Simulation summary

r2SCAN+rVV10 predicts that S3SnTi (Pnma) has a bulk modulus of 36 GPa.
r2SCAN meta-GGA predicts that Y4BSe3 (Cmmm) has a formation energy of -1.71 eV/atom.